Computed values

Compound  System  Theory  Remark  Result
decomposition of surface-bound CCH₂CH₂CH(O)CHC to surface-bound CCH₂CHCH(O)CHC and hydrogen adatom on Ru(0001)  -  harmonic transition-state theory on RPBE//rev-vdW-DF2  -  200 °C forward rate constant, log10(k/s⁻¹) 3.0; 300 °C forward rate constant, log10(k/s⁻¹) 4.9; 400 °C forward rate constant, log10(k/s⁻¹) 6.2; 300 °C reverse rate constant per site at unit coverages, log10(k/s⁻¹) 7.3
decomposition of surface-bound CH₃CH₂CH₃ to surface-bound CH₃CH₂CH₂ and hydrogen adatom on W(110)  -  harmonic transition-state theory on RPBE//rev-vdW-DF2  the reactant is unbound in this method, so this means little  200 °C forward rate constant, log10(k/s⁻¹) 3.9; 300 °C forward rate constant, log10(k/s⁻¹) 5.3; 400 °C forward rate constant, log10(k/s⁻¹) 6.4
the reaction Al(CH3)F2* → Al(CH3)F* + F* on Mo(110)  -  harmonic transition-state theory on RPBE//rev-vdW-DF2  -  200 °C forward rate constant, log10(k/s⁻¹) 6.8; 300 °C forward rate constant, log10(k/s⁻¹) 7.9; 400 °C forward rate constant, log10(k/s⁻¹) 8.7; 300 °C reverse rate constant per site at unit coverages, log10(k/s⁻¹) 11.8; log10 of the reaction probability per gas-surface collision at 300 °C -0.4
breakdown of CHCHCCCHCHC already adsorbed on iridium (211) into CCHCHC* and CHCHC*  -  harmonic transition-state theory on rev-vdW-DF2  this method missed its lab check on barriers  200 °C forward rate constant, log10(k/s⁻¹) 0.8; 300 °C forward rate constant, log10(k/s⁻¹) 3.0; 400 °C forward rate constant, log10(k/s⁻¹) 4.5; 300 °C reverse rate constant per site at unit coverages, log10(k/s⁻¹) -3.9
the reaction Ru(tmm)(CO)* → Ru(tmm)* + CO* on Al-terminated RuAl(100)  tmm: trimethylenemethane  harmonic transition-state theory on RPBE//rev-vdW-DF2  -  200 °C forward rate constant, log10(k/s⁻¹) -4.4; 300 °C forward rate constant, log10(k/s⁻¹) -1.4; 400 °C forward rate constant, log10(k/s⁻¹) 0.7; 300 °C reverse rate constant per site at unit coverages, log10(k/s⁻¹) 7.9
the reaction Mo((CH3)3CNH2)(NH)* → Mo(NH)* + (CH3)3CNH2* on Mo/N-terminated β-Mo2N(001)  -  harmonic transition-state theory on optB88-vdW//rev-vdW-DF2  the same calculation in rev-vdW-DF2 missed its lab check on barriers; no saddle, and the path may rise further  200 °C forward rate constant, log10(k/s⁻¹) 8.1; 300 °C forward rate constant, log10(k/s⁻¹) 8.8; 400 °C forward rate constant, log10(k/s⁻¹) 9.3
the reaction Al(C2H5)3F* + TaF4* → Al(C2H5)2F* + Ta(C2H5)F4* on Al-terminated Al3Ta(110)  -  harmonic transition-state theory on rev-vdW-DF2  this method missed its lab check on barriers; the saddle is only one stage's, and another may be higher; DFT didn't follow the whole path  log₁₀(k_1/s⁻¹), forward step, per site with θ = 1 for each adsorbed reactant, T = 200 °C 4.9; log₁₀(k_1/s⁻¹), forward step, per site with θ = 1 for each adsorbed reactant, T = 300 °C 6.2; log₁₀(k_1/s⁻¹), forward step, per site with θ = 1 for each adsorbed reactant, T = 400 °C 7.1; 300 °C reverse rate constant per site at unit coverages, log10(k/s⁻¹) 5.1
loss of one Br atom from adsorbed SiBr₃N(CH₃)₂ to the surface, forming SiBr₂N(CH₃)₂* and Br*, on Si-terminated MoSi₂(112) in the tetragonal phase  -  harmonic transition-state theory on optB88-vdW//rev-vdW-DF2  the same calculation in rev-vdW-DF2 missed its lab check on barriers  200 °C forward rate constant, log10(k/s⁻¹) 6.4; 300 °C forward rate constant, log10(k/s⁻¹) 7.5; 400 °C forward rate constant, log10(k/s⁻¹) 8.3; 300 °C reverse rate constant per site at unit coverages, log10(k/s⁻¹) -5.5; log10 of the reaction probability per gas-surface collision at 300 °C -2.2
scission of surface-bound RhCl(CO)₂ into surface-bound RhCl(CO) and CO on Rh(111) predosed with O to 9.9 atoms/nm²  lateral cell area: 1.01 nm²  harmonic transition-state theory on optB88-vdW//rev-vdW-DF2  the same calculation in rev-vdW-DF2 missed its lab check on clean surfaces' barriers; the layer rearranges into a higher form than its reference, and a lower one may exist; the search may have missed a lower arrangement of the layer; the barrier may be far too high, as the top wasn't joined to the reactant; no saddle, as the path falls straight to the products; may be too fast, as any rise to the separated fragments isn't counted  200 °C forward rate constant, log10(k/s⁻¹) -0.3; 300 °C forward rate constant, log10(k/s⁻¹) 1.9; 400 °C forward rate constant, log10(k/s⁻¹) 3.4; log10 of the probability of reaction per impinging gas molecule at 300 °C, provided the layer does not block it 0.0
AlHBr₂(ads) → AlHBr(ads) + Br(ads) on Al-terminated γ-TiAl(110)  -  harmonic transition-state theory on rev-vdW-DF2  this method missed its lab check on barriers  200 °C forward rate constant, log10(k/s⁻¹) 9.2; 300 °C forward rate constant, log10(k/s⁻¹) 9.8; 400 °C forward rate constant, log10(k/s⁻¹) 10.2; 300 °C reverse rate constant per site at unit coverages, log10(k/s⁻¹) 11.7; log10 of the reaction probability per gas-surface collision at 300 °C 0.0
the reaction SiN* → N* + Si* on Al-terminated θ-CuAl2(001)  -  harmonic transition-state theory on r2SCAN+rVV10//rev-vdW-DF2  the same calculation in rev-vdW-DF2 missed its lab check on barriers; the saddle has no imaginary mode on a rigid slab  200 °C forward rate constant, log10(k/s⁻¹) 8.3; 300 °C forward rate constant, log10(k/s⁻¹) 9.2; 400 °C forward rate constant, log10(k/s⁻¹) 9.8; 300 °C reverse rate constant per site at unit coverages, log10(k/s⁻¹) 1.1
reaction Ni(EtCp)* → Ni* + (EtCp)* on Ni/Si-terminated NiSi(111)  -  harmonic transition-state theory on r2SCAN+rVV10//rev-vdW-DF2  the same calculation in rev-vdW-DF2 missed its lab check on barriers; the saddle has no imaginary mode on a rigid slab; DFT didn't follow the whole path  200 °C forward rate constant, log10(k/s⁻¹) 2.5; 300 °C forward rate constant, log10(k/s⁻¹) 4.3; 400 °C forward rate constant, log10(k/s⁻¹) 5.5; 300 °C reverse rate constant per site at unit coverages, log10(k/s⁻¹) 2.0